Crystal	Space group	Method	Nearest-neighbour bond length d(V–O) [Å]	Nearest-neighbour bond length d(V–F) [Å]
VO2F (vanadium dioxyfluoride)	P1	DFT (r2SCAN)	1.61	1.83